DFT results

amorphous SiO2 surface at a coverage of 4.1 Si-CH3 groups per nm², surface Si atom (bonded to 3 O, and to F of the adsorbate; 1.3 Å below the adsorbate-free surface's top heavy atom) beside reacted ClF3 (split into ClF (with no bond to the surface), CH3F (with CH3 from the slab, with no bond to the surface) and F (on Si)), coverage = 0.69/nm2; r²SCAN+rVV10 (remark: one small patch, and a learned potential made the glass; other products may be lower); distance from Si to its nearest bonded O neighbour 1.62 Å; distance from Si to its farthest bonded O neighbor 1.63 Å; Si–F bond length to the adsorbate 1.58 Å